Compound  Symmetry  Theory  Calculated band gap [eV]
Rb₃Cl₂Br  P-6m2  GW (G0W0@LDA)  6.8